DFT results

Calculations on the junction between NaTaO$_3$ and KTaO$_3$ on a (001) SrTiO$_3$ substrate with a dielectric-dependent hybrid + SOC (remark: this method failed a lab check: barrier for electrons) yield a conduction band offset ΔE$_c$ (positive if lower in NaTaO$_3$) of -0.478 eV.

Calculations on the junction between β-(Al$_{0.75}$In$_{0.25}$)$_2$O$_3$ and β-Ga$_2$O$_3$ on a (−201) β-AlIn$_{0.25}$Ga$_{0.75}$O$_3$ substrate with a dielectric-dependent hybrid + SOC yield a conduction band offset ΔE$_c$ (positive if lower in β-(Al0.75In0.25)2O3) of -0.978 eV, a computed bandgap of β-(Al0.75In0.25)2O3 of 6.12 eV and a computed bandgap of β-Ga$_2$O$_3$ of 5.10 eV.

With a dielectric-dependent hybrid + SOC, we obtain for the junction between BaSnO$_3$ and Ba$_{0.5}$Sr$_{0.5}$HfO$_3$ on a (001) BaSnO$_3$ substrate (remark: this method failed a lab check: barrier for electrons) a conduction band offset ΔE$_c$ (positive if lower in BaSnO$_3$) of 3.04 eV.

Calculations on the junction between Hg$_{0.5625}$Mg$_{0.4375}$Se$_{0.1875}$Te$_{0.8125}$ and MgS$_{0.3125}$Se$_{0.125}$Te$_{0.5625}$ on a (001) MgSe$_{0.1875}$Te$_{0.8125}$ substrate with HSE06 + SOC yield a conduction band offset ΔE$_c$ (positive if lower in Hg$_{0.5625}$Mg$_{0.4375}$Se$_{0.1875}$Te$_{0.8125}$) of 1.20 eV, a valence band offset ΔE$_v$ (positive if lower in MgS$_{0.3125}$Se$_{0.125}$Te$_{0.5625}$) of 0.676 eV, a computed bandgap of Hg$_{0.5625}$Mg$_{0.4375}$Se$_{0.1875}$Te$_{0.8125}$ of 0.943 eV and a computed bandgap of MgS$_{0.3125}$Se$_{0.125}$Te$_{0.5625}$ of 2.81 eV.

With HSE06 + SOC, we obtain for ZnSe0.5Te0.5/ZnSe on GaAs(001) a conduction band offset ΔE$_c$ (positive if lower in ZnSe$_{0.5}$Te$_{0.5}$) of -0.347 eV, a valence band offset ΔE$_v$ (positive if lower in ZnSe) of 0.750 eV, a computed bandgap of ZnSe$_{0.5}$Te$_{0.5}$ of 1.92 eV and a computed bandgap of ZnSe of 2.32 eV.

Calculations on the junction between InAlAs (50% In) and InGaAs (56.25% In) on a (001) InP substrate with HSE06 + SOC yield a conduction band offset ΔE$_c$ (positive if lower in In$_{0.5}$Al$_{0.5}$As) of -0.533 eV, a valence band offset ΔE$_v$ (positive if lower in In$_{0.5625}$Ga$_{0.4375}$As) of -0.296 eV, a computed bandgap of In$_{0.5}$Al$_{0.5}$As of 1.43 eV and a computed bandgap of In$_{0.5625}$Ga$_{0.4375}$As of 0.601 eV.

With HSE06 + SOC, we obtain for the junction between GaAsSb (37.5% Sb) and GaAs on a (110) GaAs substrate a conduction band offset ΔE$_c$ (positive if lower in GaAs$_{0.625}$Sb$_{0.375}$) of -0.0860 eV, a valence band offset ΔE$_v$ (positive if lower in GaAs) of 0.545 eV, a computed bandgap of GaAs$_{0.625}$Sb$_{0.375}$ of 0.846 eV and a computed bandgap of GaAs of 1.30 eV.

With HSE06 + SOC, we obtain for Zn0.25Cd0.75Se/Cd0.625Mg0.375S0.6875Se0.125Te0.1875 on InP(001) a conduction band offset ΔE$_c$ (positive if lower in Zn$_{0.25}$Cd$_{0.75}$Se) of 0.367 eV, a valence band offset ΔE$_v$ (positive if lower in Cd$_{0.625}$Mg$_{0.375}$S$_{0.6875}$Se$_{0.125}$Te$_{0.1875}$) of 0.0880 eV, a computed bandgap of Zn$_{0.25}$Cd$_{0.75}$Se of 1.51 eV and a computed bandgap of Cd$_{0.625}$Mg$_{0.375}$S$_{0.6875}$Se$_{0.125}$Te$_{0.1875}$ of 1.96 eV.

Calculations on the junction between β-Ga$_2$O$_3$ and β-AlIn$_{0.25}$Ga$_{0.75}$O$_3$ on a (−201) β-AlIn$_{0.5}$Ga$_{0.5}$O$_3$ substrate with a dielectric-dependent hybrid + SOC yield a conduction band offset ΔE$_c$ (positive if lower in β-Ga$_2$O$_3$) of 0.687 eV, a computed bandgap of β-Ga$_2$O$_3$ of 4.87 eV and a computed bandgap of β-AlIn$_{0.25}$Ga$_{0.75}$O$_3$ of 5.62 eV.

Calculations on the junction between GeSn (12.5% Sn) and Si$_{0.0625}$Ge$_{0.84375}$Sn$_{0.09375}$ on a (001) Si$_{0.5}$Ge$_{0.5}$ substrate with HSE06 + SOC yield a conduction band offset ΔE$_c$ (positive if lower in Ge$_{0.875}$Sn$_{0.125}$) of 0.0483 eV, a valence band offset ΔE$_v$ (positive if lower in Si$_{0.0625}$Ge$_{0.84375}$Sn$_{0.09375}$) of 0.0872 eV and a computed bandgap of Si$_{0.0625}$Ge$_{0.84375}$Sn$_{0.09375}$ of 0.429 eV.

With HSE06 + SOC, we obtain for the junction between AlAsP (18.75% P) and GaAs on a (001) GaAs substrate a conduction band offset ΔE$_c$ (positive if lower in AlAs$_{0.8125}$P$_{0.1875}$) of -0.00324 eV, a valence band offset ΔE$_v$ (positive if lower in GaAs) of -0.652 eV, a computed bandgap of AlAs$_{0.8125}$P$_{0.1875}$ of 1.96 eV and a computed bandgap of GaAs of 1.30 eV.

With HSE06 + SOC, we obtain for the junction between CdSe and GaSb on a (110) GaSb substrate (remark: this method failed a lab check: barrier for electrons) a conduction band offset ΔE$_c$ (positive if lower in CdSe) of 0.678 eV.

With HSE06 + SOC, we obtain for the junction between In$_{0.9375}$Ga$_{0.0625}$As$_{0.9375}$Sb$_{0.0625}$ and In$_{0.8125}$Al$_{0.1875}$As$_{0.8125}$Sb$_{0.1875}$ on a (001) InAs substrate a conduction band offset ΔE$_c$ (positive if lower in In$_{0.9375}$Ga$_{0.0625}$As$_{0.9375}$Sb$_{0.0625}$) of 0.278 eV, a valence band offset ΔE$_v$ (positive if lower in In$_{0.8125}$Al$_{0.1875}$As$_{0.8125}$Sb$_{0.1875}$) of -0.00483 eV, a computed bandgap of In$_{0.9375}$Ga$_{0.0625}$As$_{0.9375}$Sb$_{0.0625}$ of 0.202 eV and a computed bandgap of In$_{0.8125}$Al$_{0.1875}$As$_{0.8125}$Sb$_{0.1875}$ of 0.475 eV.

Calculations on Si0.125Ge0.875/Si0.15625Ge0.84375 on Ge(110) with HSE06 + SOC yield a conduction band offset ΔE$_c$ (positive if lower in Si$_{0.125}$Ge$_{0.875}$) of -0.00339 eV, a valence band offset ΔE$_v$ (positive if lower in Si$_{0.15625}$Ge$_{0.84375}$) of 0.0212 eV, a computed bandgap of Si$_{0.125}$Ge$_{0.875}$ of 0.767 eV and a computed bandgap of Si$_{0.15625}$Ge$_{0.84375}$ of 0.785 eV.

Calculations on the junction between ZnSeTe (56.25% Te) and MgSe on a (001) MgSe substrate with HSE06 + SOC yield a conduction band offset ΔE$_c$ (positive if lower in ZnSe$_{0.4375}$Te$_{0.5625}$) of 0.125 eV, a valence band offset ΔE$_v$ (positive if lower in MgSe) of 1.55 eV, a computed bandgap of ZnSe$_{0.4375}$Te$_{0.5625}$ of 1.85 eV and a computed bandgap of MgSe of 3.52 eV.

With HSE06 + SOC, we obtain for the junction between InAlN (6.25% In) and GaN on a (0001) GaN substrate a conduction band offset ΔE$_c$ (positive if lower in In$_{0.0625}$Al$_{0.9375}$N) of -0.974 eV, a computed bandgap of In$_{0.0625}$Al$_{0.9375}$N of 4.72 eV and a computed bandgap of GaN of 3.22 eV.